DFT results

rhodonite (manganese metasilicate) (P-1)
functional: r²SCAN+U
remark: the magnetic order is undecided
net spin moment: 0.20 Bohr magnetons per atom

Pr4SiSe3 (I4/mmm)
functional: r²SCAN+rVV10
hyperbolic window width ΔE: 0.00 eV
CIELAB chroma C*ab: 3
L* value: 61
red–green coordinate a*: 2
CIELAB b*: 1
lowest principal plasma energy: 3.35 eV